At the HSE06 on r2SCAN+rVV10 geometries level, layered hexagonal Al0.75Sc0.25N doped with 16.7 cat% Y, held flat (clamped to the wurtzite phase's (0001) plane at -1% biaxial strain, one quasi-random Al28Sc12Y8N48 cell) (remark: not checked against measurements) shows an energy relative to the wurtzite film of 292.4 meV per formula unit.